| Formula | Symmetry | System | Method | Result |
|---|---|---|---|---|
| Mg12Ni23VO36 | No. 38 | - | r²SCAN+U | enthalpy of formation -1.87 eV/atom |
| SrLa3Al2Ir2O12 | No. 148 | - | r2SCAN meta-GGA | mass density 8.06 g/cc; E_compound − E_competing phases 45 meV per atom; atomization energy per atom 6.26 eV/atom; Fermi-level density of states 0.34 per eV per atom |
| Pt3Al | No. 140 | - | r2SCAN meta-GGA | average volume per atom 14.8 Å^3/atom |
| Nb6Si5 | Ibam | - | r2SCAN meta-GGA | net magnetization 0.00 Bohr magnetons per atom |
| ZrCuAuP2 | No. 156 | - | r2SCAN meta-GGA | net magnetization 0.00 Bohr magnetons per atom |
| Sc6GeTe5 | No. 12 | - | r²SCAN+rVV10 | average volume per atom 24.6 Å^3/atom |
| ThSiO4 | I41/amd | - | r2SCAN meta-GGA | elastic shear modulus 61 GPa; Young's modulus of elasticity 164 GPa |
| BaCaSn | No. 129 | (001) surface | r2SCAN meta-GGA | surface formation energy 0.40 J/m2 |
| LiHgBO3 | No. 143 | - | r2SCAN meta-GGA | enthalpy of formation -1.79 eV/atom |
| MgVRuIr | Pmma | - | r2SCAN meta-GGA | enthalpy of formation -0.44 eV/atom |
| PbCu16In8B7HSe31 | P1 | - | r²SCANh | calculated energy band gap 1.04 eV |
| scheelite-type ScVO4 | No. 88 | (001) surface, slab: large | r2SCAN meta-GGA | DFT-r2SCAN H2O adsorption energy -0.97 eV; DFT-r2SCAN NH3 adsorption energy -1.04 eV; r2SCAN adsorption energy difference (H2O minus NH3) 0.070 eV |
| ordered BeGeAs1.5P0.5 | No. 5 | (11-1) surface | r2SCAN meta-GGA | surface formation energy 0.96 J/m2 |
| NbMoO4 | No. 2 | (1-10) surface | r2SCAN meta-GGA | surface formation energy 1.55 J/m2 |
| Al17O21N3 | No. 1 | He in an interstitial position (He_i) | r2SCAN meta-GGA | binding energy for single-He insertion -1.26 eV; effective volume of one added helium atom 3.5 Å³; change in total magnetization of the cell upon insertion of one He atom 0.00 μB |
| CaCd2Si2I6F8 | No. 147 | - | HSE06 hybrid DFT | calculated energy band gap 3.79 eV |